BaCu2O2 (I4_1/amd), (100) face, terminated by half a layer of Cu over BaCuO2, from the bulk band edges | hybrid DFT (HSE06) | E_vac − E_CBM 1.49 eV